H_O-doped TiO<sub>2</sub> anatase (I41/amd) at 3.12% O-site occupancy (1.8×10^21 cm^-3), periodic neutral impurities, r2SCAN lattice of the undoped host, spin-orbit coupling neglected by LAK on r2SCAN geometries (remark: the same calculation in HSE06 missed its lab check; the Fermi level is uncertain) -> Fermi level position above the VBM 3.311 eV
Se-doped 3C-SiC (F-43m) with 6.25% of the C sites substituted (3.0×10²¹ cm⁻³), periodic neutral impurities, r2SCAN lattice of the undoped host, spin-orbit coupling neglected by LAK on r2SCAN geometries (remark: the same calculation in HSE06 missed its lab check; the Fermi level is uncertain) -> Fermi level position above the VBM 2.867 eV
heavily Se-doped In<sub>2</sub>O<sub>3</sub> (Ia-3) with 3.12% substitution on the In sublattice (9.5×10²⁰ cm⁻³), periodic supercell, dopant charge state q = 0, site next to 6 O, undoped r2SCAN cell parameters, site point group 1, SOC not included by LAK on r2SCAN geometries (remark: the same calculation in HSE06 missed its lab check; another form is close in energy, and other methods may prefer it) -> Fermi level position above the VBM 3.110 eV, absorption-edge blueshift 1.208 eV, conduction-electron optical mass m<sub>opt</sub> 0.416 m_0, ħω_p 1.78 eV
In<sub>2</sub>O<sub>3</sub>:I (Ia-3, 4.17% of O sites, [I] = 1.9×10²¹ cm⁻³), periodic neutral impurities, r2SCAN lattice of the undoped host, spin-orbit coupling neglected by TASK on r2SCAN geometries (remark: the same calculation in HSE06 missed its lab check) -> Fermi level position above the VBM 4.245 eV, absorption-edge blueshift 1.610 eV, conduction-electron optical mass m<sub>opt</sub> 0.473 m_0, ħω_p 2.36 eV
Zn2SnO4 (P4122) with Ge on 3.12% of the Zn sites (7.7×10²⁰ cm⁻³), periodic array of neutral dopants, site beside 6 O, at the undoped r2SCAN lattice, site symmetry 2, no spin-orbit coupling by LAK on r2SCAN geometries (remark: the same calculation in HSE06 missed its lab check; another form is close in energy, and other methods may prefer it; the Fermi level is uncertain) -> Fermi level position above the VBM 3.496 eV, absorption-edge blueshift 1.224 eV
hexagonal AlN (P63mc) in which O substitutes for 1.39% of the N (dopant concentration 6.7×10²⁰ cm⁻³), periodic neutral impurities, r2SCAN lattice of the undoped host, spin-orbit coupling neglected by TASK on r2SCAN geometries (remark: the same calculation in HSE06 missed its lab check; the Fermi level is uncertain; the sampled k-points may miss some valleys) -> Fermi level position above the VBM 6.415 eV, absorption-edge blueshift 0.623 eV
bulk GaN (P63mc) in which zirconium occupies 6.25% of the gallium positions (impurity density 2.7×10²¹ cm⁻³), periodic neutral impurities, r2SCAN lattice of the undoped host, spin-orbit coupling neglected by LAK on r2SCAN geometries (remark: the same calculation in HSE06 missed its lab check; dopant states pin the Fermi level, so the carrier count is an estimate) -> Fermi level position above the VBM 4.267 eV, absorption-edge blueshift 1.792 eV, conduction-electron optical mass m<sub>opt</sub> 0.541 m_0, ħω_p 2.08 eV
CdTe (F-43m) with Br on 1.56% of the Te sites (2.3×10²⁰ cm⁻³), periodic array of neutral dopants, at the undoped r2SCAN+rVV10 lattice, no spin-orbit coupling by r²SCAN (remark: the same calculation in HSE06 missed its lab check) -> Fermi level position above the VBM 1.920 eV, absorption-edge blueshift 0.785 eV, conduction-electron optical mass m<sub>opt</sub> 0.283 m_0, ħω_p 1.05 eV
Se-substituted BAs (F-43m, 1.56% Se occupancy on the As site, 5.7×10²⁰ cm⁻³), periodic neutral impurities, r2SCAN lattice of the undoped host, spin-orbit coupling neglected by HSE06 on r2SCAN geometries (remark: this method missed its lab check) -> Fermi level position above the VBM 1.966 eV, conduction-electron optical mass m<sub>opt</sub> 0.336 m_0, ħω_p 1.53 eV
heavily Si-doped In<sub>2</sub>O<sub>3</sub> (Ia-3) with 1.56% substitution on the In sublattice (4.8×10²⁰ cm⁻³), periodic supercell, dopant charge state q = 0, site next to 6 O, undoped r2SCAN cell parameters, site point group -3, SOC not included by TASK on r2SCAN geometries (remark: the same calculation in HSE06 missed its lab check; another form is close in energy, and other methods may prefer it) -> Fermi level position above the VBM 3.360 eV, absorption-edge blueshift 0.704 eV, conduction-electron optical mass m<sub>opt</sub> 0.346 m_0, ħω_p 1.38 eV
Se-doped BP (F-43m, 3.12% of P sites substituted, 1.3×10²¹ cm⁻³), periodic neutral impurities, r2SCAN lattice of the undoped host, spin-orbit coupling neglected by TASK on r2SCAN geometries (remark: the same calculation in HSE06 missed its lab check) -> Fermi level position above the VBM 1.771 eV, conduction-electron optical mass m<sub>opt</sub> 0.401 m_0, ħω_p 2.15 eV